compound & system & theory & remark & result \\
\hline
amorphous SiO2 with 4.1 OH per nm² & HfI4 adsorbed on a full inhibitor layer of (dimethylamino)trimethylsilane (bound by SiMe3(NMe2) + H* → SiC3H9* + C2H7N; 2.8 per nm²), 1.45 nm² cell, gas at 10 Pa & transition-state theory on rev-vdW-DF2//r²SCAN+rVV10 & not checked against measurements; one patch of a glass that a learned potential made; the slab has a lower form; with estimated vibrations & base-10 logarithm of the equilibrium fractional coverage of the intact adsorbate at 250 °C, without reactions -11.3 \\
NH₂/NH-terminated amorphous Si₃N₄ (4.3 NH₂/nm², 4.3 NH/nm²) & MoO2Cl2 adsorbed on a full inhibitor layer of acetic acid (bound by AcOH + NH2* → C2H3O2* + NH3; 4.3 per nm²), surface cell area 1.16 nm², p = 10 Pa & transition-state theory on rev-vdW-DF2//r²SCAN+rVV10 & not checked against measurements; one patch of a glass that a learned potential made; the slab has a lower form; with estimated vibrations & base-10 logarithm of the equilibrium fractional coverage of the intact adsorbate at 400 °C, without reactions -7.2 \\
bare Ru(0001) slab & tetrakis(dimethylamido)titanium adsorbed on a full inhibitor layer of acetylacetone (enol) (bound by Hacac → C5H7O2* + ½ H2; 2.5 per nm²), surface cell area 1.57 nm², p = 10 Pa & transition-state theory on rev-vdW-DF2//r²SCAN+rVV10 & not checked against measurements; with estimated vibrations & base-10 logarithm of the equilibrium fractional coverage of the intact adsorbate at 250 °C, without reactions -8.2 \\
bare W(110) slab & bis(ethylcyclopentadienyl)ruthenium adsorbed on a full inhibitor layer of trimethoxy(propyl)silane (bound by Si(nPr)(OMe)3 → SiC5H13O2* + CH2O* + ½ H2; 2.0 per nm²), surface cell area 1.48 nm², p = 10 Pa & transition-state theory on r²SCAN+rVV10 & not checked against measurements; with estimated vibrations & base-10 logarithm of the equilibrium fractional coverage of the intact adsorbate at 250 °C, without reactions -5.3 \\